Task: estimate the r2SCAN result for FeAl5 intermetallic (space group P-62m, hexagonal) (alternating spin-up and spin-down (10-10) planes).
Answer: net spin moment 0.00 μB per atom

Task: estimate the HSE06+BSE result for the calcium titanium lead oxide CaTiPb2O6 (space group F-43m, cubic).
Answer: median of the energy distribution of optical transitions 6.025 eV

Experiment gives unstrained SiC (6H, P63mc) a band gap of 3.0 eV (300 K).
Q: What does PBEsol give for 6H-SiC (space group P63mc) (+1.5% shear strain between [1-100] and [11-20])?
A: The calculated energy gap is 1.77 eV.

Task: estimate the LDA result for cubic perovskite CaVO3 (in the SrVO3 lattice).
Answer: near-Fermi-level density of states (DOS, window half-width ≈ 0.2 eV) 0.328 states/eV per atom and spin polarization P close to the Fermi level 7.50 %

Task: estimate the LDA result for ordered PbS0.4Se0.2Te0.4 (space group I4mm, tetragonal) (P = 4 GPa).
Answer: cell volume per atom 27.3 Å^3/atom

Q: What does r²SCAN+rVV10 give for Nb2ReS3Se3 (space group Cm)?
A: The calculated energy gap is 0.00 eV.

Task: estimate the PBEsol result for PbMg7S6Se2 (space group P3m1, trigonal) (remark: doubtful).
Answer: harmonic mean of the directional hole effective masses 5.226 mₑ

Task: estimate the GFN1-xTB (tight binding) result for Pb3SeTe2 (space group Cmmm).
Answer: cell volume per atom 24.5 Å^3/atom

Q: What does PET-OMat-S+D3(BJ) (machine-learned potential) give for SiPH6F (space group R3m, rhombohedral)?
A: The cell volume per atom is 13.9 Å^3/atom.

Task: estimate the LDA result for NiAs-type ScTe (-2.4% uniaxial deformation along [11-20]).
Answer: near-Fermi-level density of states (DOS, window half-width ≈ 0.2 eV) 0.869 states/eV per atom and ⟨vF⟩ 2.876 10⁵ m/s

When Ga0.6Al0.4As (alloy, F-43m) is measured, the band gap is 1.92 eV (film, 296 K, band-edge photoluminescence peak energy, composition by AES).
Q: What does r2SCAN give for ordered Ga0.6Al0.4As (space group I-4m2, tetragonal) (+2% biaxial strain in (001), no Poisson relaxation)?
A: The calculated energy gap is 1.11 eV.

Task: estimate the PBEsol result for Zn2Hf2GeO8 (space group C2/m, monoclinic).
Answer: electron band mass 0.38 mₑ

Q: What does MS0 give for the magnesium tin oxide Mg6SnO8 (space group Fm-3m, cubic) (+0.75% equibiaxial strain in (001))?
A: The calculated direct band gap is 4.409 eV.

In experiments on Nb2O5 (α), the electron mass is 4 m_e (oxygen-deficient, n-type, Seebeck effect).
Task: estimate the HSE06 result for N-Nb2O5 (-1.5% equibiaxial strain in (100)).
Answer: electron band mass 0.67 mₑ

Task: estimate the HSE06 result for the potassium thallium gold iodide KTlAu2I4 (space group I222, orthorhombic) (-2.4% equibiaxial strain in (010)).
Answer: electron band mass 0.71 mₑ

Q: What does B1WC give for Ga2AlN2P (space group Imm2, orthorhombic)?
A: The calculated energy gap is 1.14 eV.

Task: estimate the r²SCAN+D3(BJ) result for montroydite (HgO) (-2.4% strain along [010], no Poisson relaxation) (remark: doubtful: two programs disagree under rev-vdW-DF2).
Answer: E_strained − E_unstrained 2.420 meV atom⁻¹

Task: estimate the r2SCAN result for NbRu2Mg intermetallic (space group Fm-3m, cubic).
Answer: bulk modulus B0 202 GPa

Task: estimate the rev-vdW-DF2 result for the magnesium tin sulfide MgSnS3 (space group R-3, rhombohedral).
Answer: E_form -0.91 eV/atom

Q: What does r2SCAN give for ordered Ga2.5Al0.5BN4 (space group P3m1, trigonal) (P = 3 GPa)?
A: The calculated direct band gap is 3.032 eV.

Task: estimate the rMS-RPBEl result for CaIr2In2 intermetallic (space group P21/m, monoclinic).
Answer: cell volume per atom 22.2 Å^3/atom

Q: What does HISS+SOC give for CClN (space group R3m, rhombohedral)?
A: The calculated energy gap is 8.14 eV.

Q: What does HSE06+D3 give for Sb4TeSe3Cl4 (space group P3m1, trigonal) (-1.6% equibiaxial strain in (0001))?
A: The calculated direct band gap is 1.698 eV, the harmonic mean of the directional hole effective masses is 1.012 mₑ, the E_strained − E_unstrained is 2.452 meV atom⁻¹ and the average in-plane stress (tensile positive) is -0.816 GPa.

Q: What does PBEsol give for InAl5As3P3 (space group P3m1, trigonal)?
A: The harmonic mean of the directional hole effective masses is 0.279 mₑ, the GH is 39.36 GPa, the Young's modulus (Voigt–Reuss–Hill average) is 100.6 GPa, the C11 is 135.6 GPa and the C12 is 49.21 GPa.

Task: estimate the PBEsol result for the zirconium silver silicide ZrAgSi (space group I4/mmm, tetragonal).
Answer: E_form -0.58 eV/atom

Task: estimate the r2SCAN result for Pt3AuBi8 intermetallic (space group R-3, rhombohedral) (in the Pt3AuSb8 lattice).
Answer: ⟨dNN⟩ 2.696 Å and average distance from the Bi site to its 4 nearest neighbors 2.768 Å

Task: estimate the HSE03 result for MoCo4Al5 intermetallic (space group P4/mmm, tetragonal) (-2.4% equibiaxial strain in (001)).
Answer: calculated energy gap 0.00 eV

Task: estimate the MACE-MPA-0 (machine-learned potential) result for MgCu2Ga (space group I-4m2).
Answer: bulk modulus B0 83 GPa

Task: estimate the HISS result for NiMo5 intermetallic (space group Cmmm, orthorhombic).
Answer: calculated energy gap 0.00 eV

Task: estimate the PBEsol result for Hf2Co3Fe (space group R-3m).
Answer: near-Fermi-level density of states (DOS, window half-width ≈ 0.2 eV) 1.080 states/eV per atom, spin polarization P close to the Fermi level -19.20 % and max. atomic spin moment ms 1.781 Bohr magnetons

Task: estimate the PBEsol result for Y4ZnPdAu2Al8 (space group Cm, monoclinic) (-1.5% uniaxial deformation along [001]).
Answer: cell volume per atom 18.6 Å^3/atom

Task: estimate the PBEsol result for TaMnAl2 intermetallic (space group P4/mmm, tetragonal).
Answer: polycrystalline shear wave velocity 3.101 km/s and Debye temperature from elastic wave velocities 422.4 K